hydrogen interstitial (H_i) in a-In-W-Zn-O with In:W:Zn = 3:1:2, 155-atom sample no. 6 by HSE06 (remark: a learned potential made the glass; not checked against measurements; the RPA puts such levels lower in energy) => depth of the (+1/-1) level below the conduction band edge with each charge state at its most stable site and only the hydride counted at -1 -0.15 eV, (+1/-1) charge transition level below the conduction band minimum, between the most stable site of each charge state 0.30 eV
amorphous In-Ga-Zn oxide (In:Ga:Zn = 5:1:6), Zn atom (bonded to 3 O; to 4 O without the defect; 1.85 Å from the defect) at an O vacancy with one H 2.7 Å away (charge -1; as H on metal; the missing O was bonded to 2 In and 2 Zn; the metals nearest to the vacant site are In at 1.7 Å, Zn at 1.9 Å, In at 2.0 Å, Zn at 2.7 Å and Ga at 3.6 Å) by HSE06 on r2SCAN geometries (remark: such values missed their lab check; a learned potential made the glass; it may ionize in a larger cell; metals trap two of the electrons, and in HSE06 such forms are almost never as stable as charge +1) => electric quadrupole interaction constant C_Q(⁶⁷Zn) -20.1 MHz